SevenNet-0 (machine-learned potential) run on Sc4AlInN6 (C2/m, #12) finished: formation enthalpy = -1.44 eV atom⁻¹
MACE-MPA-0 (machine-learned potential) run on Na4Zn4SiCSe2 (I4mm) finished: formation enthalpy = -0.18 eV atom⁻¹
DFT (PBE) run on Hf3Co3Ge2Si (P-6, #174) (remark: doubtful: it includes the strain energy of another functional's geometry) finished: formation enthalpy = -0.63 eV atom⁻¹
DFT (PBEsol) run on Ag5CuSn2 (Pm, #6) finished: formation enthalpy = -0.02 eV atom⁻¹